Computed values

| compound | symmetry | lab value | method | remark | result |
|---|---|---|---|---|---|
| FeF2 | P-3m1 | - | HSE06 hybrid DFT | - | calculated minimum direct band gap 3.74 eV |
| BaSmFe2O5 | P4/mmm | - | HSE06 hybrid DFT | 4f levels left out | calculated minimum direct band gap 1.68 eV |
| O3-NaScO2 | - | - | r2SCAN meta-GGA | - | calculated minimum direct band gap 5.25 eV |
| CuAlF5 | Pmma | - | r2SCAN meta-GGA | - | calculated minimum direct band gap 1.48 eV |
| elpasolite K2NaScF6 | - | - | HSE06 hybrid DFT | - | calculated minimum direct band gap 9.01 eV; mass density 2.80 g/cc; energy above the lowest-energy combination of other phases 5 meV per atom |
| NbS2I2 | C2/m | - | HSE06+D3 | - | calculated minimum direct band gap 2.26 eV; mass density 5.08 g/cc; energy above the lowest-energy combination of other phases -29 meV per atom |
| LaCuW2O8 | P-1 | - | HSE06 hybrid DFT | - | calculated minimum direct band gap 2.82 eV |
| NaLiSn2S5 | Ama2 | - | r2SCAN meta-GGA | - | calculated minimum direct band gap 1.71 eV |
| CaTa2O6 (calcium metatantalate) | Pmc21 | - | DFT (PBE) | - | calculated minimum direct band gap 3.02 eV |
| MgCN2 (magnesium cyanamide) | I-4m2 | - | r2SCANh | - | calculated minimum direct band gap 5.28 eV; mass density 1.93 g/cc |
| PtSeS | Pnma | - | HSE06 hybrid DFT | - | calculated minimum direct band gap 1.22 eV |
| I6BrCl | P1 | - | HSE06 hybrid DFT | - | calculated minimum direct band gap 1.85 eV |
| Mn5Fe2S8 | P-42m | - | r2SCAN meta-GGA | - | calculated minimum direct band gap 0.53 eV |
| kesterite Cu2ZnSiTe4 | - | Cu2ZnSiTe4 (tetragonal, I-42m): band gap 1.47 eV | HSE06 hybrid DFT | - | calculated minimum direct band gap 1.45 eV |
| Cs2AgAuC4 | I4/mmm | - | HSE06 hybrid DFT | - | calculated minimum direct band gap 3.18 eV; mass density 4.17 g/cc; energy above the lowest-energy combination of other phases 363 meV per atom |
| NaYSe2 | R-3m | - | HSE06 hybrid DFT | - | calculated minimum direct band gap 3.75 eV; mass density 4.37 g/cc; energy above the lowest-energy combination of other phases -138 meV per atom |